Calculated properties

Formula  Symmetry  Theory  Remark  Energy of mixing from Ca3Tl4Al2 and Mg3Tl4Al2 in the C2/m structure [meV/atom]
Ca2MgTl4Al2  C2/m  BEEF-vdW  doubtful: it includes the strain energy of another functional's geometry  -14.22